First-principles data

compound; symmetry; theory; incompressibility [GPa]
monoclinic Cd₂Hg₄S₃Se₃; Cm; PET-OMAD-S (machine-learned potential); 54
tetragonal ordered CsRbTe₀.₇₅Se₀.₂₅; I4mm; r²SCAN; 12
Mg2YCu2Ge2; R-3m; MACE-MPA-0 (machine-learned potential); 70
monoclinic ordered Cd₀.₁Hg₀.₁Zn₀.₈S₀.₂Te₀.₈; Cm; Stillinger-Weber (force field); 60